Simulation summary

ilmenite cadmium metastannate, point defect C_O, 1 in 24; PBEsol+D3(BJ) (remark: doubtful: it includes the strain energy of another functional's geometry); ΔE_sub 7.83 eV
WP2 (tungsten diphosphide) (C2/m), point defect Sn_P (8-fold site), 1 in 24; SOGGA (remark: doubtful: it includes the strain energy of another functional's geometry); ΔE_sub 1.76 eV
PtTe (R-3m), point defect Se_Te, 1 in 26; r2SCAN+D3(BJ); ΔE_sub 0.14 eV
MoTa3S6Se2 (Imm2), point defect Nb_Ta (next to 4 S and 2 Se), 1 in 6; rVV10; ΔE_sub -0.10 eV
tetragonal yttrium disilicide, point defect Cd_Y, 1 in 18; r2SCAN meta-GGA; ΔE_sub 3.91 eV
ZrVI6 (P-31m), Te substituting for I, 1 in 18; DFT-LDA (remark: not the ground state; doubtful: it includes the strain energy of another functional's geometry); ΔE_sub 1.46 eV
D022 tantalum trialuminide (I4/mmm), point defect Au_Al (site 1 of 2), 1 in 27; PET-OMAD-S (machine-learned potential); ΔE_sub 0.32 eV
Ti6NbBi (Amm2), Ag substituting for Bi, 1 in 4; r2SCAN+SOC (remark: doubtful: it includes the strain energy of another functional's geometry); ΔE_sub 0.86 eV
ordered SrMg0.5Zn0.5 (R3m), point defect Sn_Mg, 1 in 7; PET-OMAD-S (machine-learned potential); ΔE_sub -1.39 eV
scheelite-type hafnium germanate, point defect Pb_Ge, 1 in 4; r2SCAN meta-GGA; ΔE_sub 3.57 eV
CuAlTe2 (I-42d), Ru substituting for Cu, 1 in 8; DFT (PBEsol); ΔE_sub 2.54 eV
Nb2PdS4Se2 (C2/m), point defect Al_Pd, 1 in 5; TM (remark: doubtful: it includes the strain energy of another functional's geometry); ΔE_sub -0.58 eV
Pd2P (Fm-3m), point defect Pt_Pd, 1 in 16; r2SCAN+SOC; ΔE_sub 0.15 eV
Sn3Ti2S6Se4 (P-1), point defect Cl_S (next to 1 Ti), 1 in 12; HSE06+D3(BJ) (remark: doubtful: it includes the strain energy of another functional's geometry); ΔE_sub -0.85 eV
Al2Ti5C3 MAX phase, point defect Ru_Al, 1 in 8; r2SCAN+rVV10; ΔE_sub 1.52 eV
Bi2IrSc4 (C2/c), point defect Pt_Ir, 1 in 4; SevenNet-l3i5 (machine-learned potential); ΔE_sub -0.23 eV
Zn2Ca2Sr (P4/mbm), point defect Cd_Zn, 1 in 12; BEEF-vdW (remark: doubtful: it includes the strain energy of another functional's geometry); ΔE_sub -0.12 eV
Hf2InN (R-3m), B substituting for N, 1 in 7; DFT-LDA (remark: doubtful: it includes the strain energy of another functional's geometry); ΔE_sub 2.73 eV
Co13Rh3 (P-6m2), point defect Mn_Rh (site 1 of 2), 1 in 9; r2SCAN meta-GGA; ΔE_sub -0.01 eV
Ta2Si (ditantalum silicide) (I4/mcm), point defect Ir_Si, 1 in 8; r2SCAN+SOC; ΔE_sub 0.34 eV
FrScSe2 (P63/mmc), Cs substituting for Fr, 1 in 8; r2SCAN+rVV10; ΔE_sub -0.19 eV
rutile (titanium(IV) oxide), point defect Lu_Ti, 1 in 8; SevenNet-0+D3(BJ) (machine-learned potential); ΔE_sub 0.35 eV
Ba2CdAsBi (Cmc21), point defect Si_As, 1 in 6; HSE06 hybrid DFT (remark: doubtful: it includes the strain energy of another functional's geometry); ΔE_sub 2.49 eV
HfPt3S8 (C2/m), Al substituting for Pt (site 2 of 2), 1 in 9; r2SCAN+D3(BJ); ΔE_sub -1.47 eV